Computed values

| Compound | Space group | Case | Method | Result |
|---|---|---|---|---|
| tetragonal MnSi₂ (manganese disilicide) | I4/mmm | (0 0 1) facet, film 14.6 angstroms in thickness | HISS | net magnetization 0.74 μB/atom |
| Mn3Ni | P63/mmc | - | MEAM (force field) | elastic stiffness constant C44 43.75 GPa; ν (Hill average) 0.355; polycrystalline longitudinal elastic wave velocity vl 5.220 km/s; transverse acoustic velocity vT in polycrystalline form 2.472 km/s; Debye temperature ΘD from the average sound velocity 360.7 K |
| tetragonal CrPdAu₂ | P4/mmm | neutral Pd antisite on the Au site, 32-atom supercell | r2SCAN | density of states N(E) averaged over approximately EF ± 0.4 eV 0.647 states/eV per atom; DOS spin polarization near EF 72.89 %; total magnetic moment per cell 33.41 μB; max. atomic spin moment ms 3.879 μB |
| tetragonal MgMnSi | P4/nmm | - | PBEsol | unit-cell parameter a 3.785 angstrom; unit-cell edge length c 6.328 angstrom; mass per unit volume 3.932 g/cm^3; average nearest-neighbor distance 2.499 angstrom; minimum nearest-neighbour distance 2.363 angstrom |